Calculated properties

We ran DFT (PBEsol) on the (010) face of CaMg₅Se₆ (space group C2/m, no. 12) (17.6 Å thick layer) and found that its surface energy per unit area is 0.88 J/m2. We ran MS1 on the (11-20) surface of BaGdO2 (space group R-3m) (3.5 Å film) (remark: doubtful: it includes the strain energy of another functional's geometry) and found that its surface energy per unit area is 0.43 J/m2. We ran DFT (PBEsol) on the (110) face of OZn (space group I4/m, no. 87) (11.6 Å thick layer) and found that its surface energy per unit area is 0.52 J/m2. When the (100) face of Sc₅SnTe₅ (space group C2/m, no. 12) (6.1 Å thick layer) is calculated with MACE-MPA-0 (machine-learned potential), the surface energy per unit area is 0.94 J/m2.